With a mean-field microkinetic model on rev-vdW-DF2 (worse than guessing on published processes), we obtain for Mo thermal ALD on Mo(321) with MoCl₄ as the precursor and N₂H₄ as the co-reactant (doses: 10 Pa for 2 s then 100 Pa for 10 s, with 5 s purges) (remark: this model missed its lab check; every site acts as a step edge in the model; saturation is unsure, as dense layers rebuild the surface; no growth of Mo; that may be false, as this functional puts deposition too far uphill) a net GPC (Mo, 400 °C) of 0.00 atoms/nm².